Simulation summary

Compound  Case  Theory  Remark  Quadrupole coupling C_Q of ¹⁷O [MHz]
low-density amorphous InGaZnO<sub>4</sub> (4.75 g/cm³)  O atom (bonded to 1 In and 2 Ga; 3.34 Å from the defect) at an O vacancy (charge 0; the missing O was bonded to 1 In, 1 Ga and 2 Zn; nearest metals Zn at 2.1 Å, Ga at 2.2 Å, In at 2.3 Å, Zn at 2.4 Å and Zn at 3.0 Å)  HSE06 on r2SCAN geometries  such values missed their lab check; a learned potential made the glass  6.33